Simulation summary

compound	case	method	remark	¹⁷O quadrupole coupling constant (C_Q) [MHz]
amorphous InGaZnO4 of low density (5.53 g/cm³)	O atom (bonded to 1 In, 1 Ga and 1 Zn; to 1 In, 1 Ga and 2 Zn without the defect; 2.74 Å from the defect) at an O vacancy holding one H (charge +1; as H on metal; the missing O was bonded to 3 In and 1 Zn; nearest metals In at 1.8 Å, In at 2.5 Å, In at 2.8 Å, In at 2.9 Å and Zn at 3.0 Å)	LAK on r²SCAN geometries	such values missed their lab check; a learned potential made the glass; the sign means little, as η is near 1	4.10